| Formula | System | Method | Remark | Activation barrier (from the adsorbed state) [eV] | Transition-state energy (relative to the separated reactants) [eV] | Reverse barrier (from the adsorbed products) [eV] | Overall barrier (largest rise from any state to a later one, desorption included) [eV] |
|---|---|---|---|---|---|---|---|
| silanol-terminated SiO₂(101) in the α-cristobalite structure, αOH = 4.9 OH/nm² (single silanols only) | reaction O-H* + SiMe3Cl + MeNH2 → O-SiMe3* + MeNH2·HCl (first ligand exchange), in-plane supercell area 1.63 nm² | RPBE//r2SCAN+rVV10 | r2SCAN+rVV10 missed its lab check on barriers | 1.04 | 0.87 | 1.50 | 1.04 |